Computed values

DFT-r2SCAN predicts that Al4P2AsSb (Amm2) (-0.75% biaxial strain in the (001) plane) has a longest distance from As to its first shell of neighbours of 2.481 Å and a strain normal to the (001) plane of 0.705 %.